Calculated properties

According to r2SCAN, In2Ga3P2As3 (space group Imm2) (-2% biaxial strain in the (001) plane) (remark: without LO-TO splitting) has a top optical phonon of 361 cm-1.
At the MACE-MPA-0 (machine-learned potential) level, BiLi₄K₂Sb (space group Pmm2, no. 25) (-1.5% uniaxial deformation along [001]) (remark: without LO-TO splitting) shows a top optical phonon of 375 cm-1.